{"compound": "monoclinic hafnia", "space_group": "P2_1/c, no. 14", "system": "N-on-O substitution, charge 0, spin 1/2, on the O site with 3 Hf at a mean 2.08 Å, about C1 symmetry, nucleus: O with 4 Hf at 2.14 to 2.26 Å, 2.95 Å from the atom with the most spin", "method": "r2SCAN on HSE06 geometries", "remark": "this charge is never the stable one; in a test radical the isotropic part was over 25% off the all-electron value", "isotropic ¹⁷O hyperfine coupling a [MHz]": -5.98, "axial ¹⁷O hyperfine coupling b (A∥ = a + 2b) [MHz]": -2.87}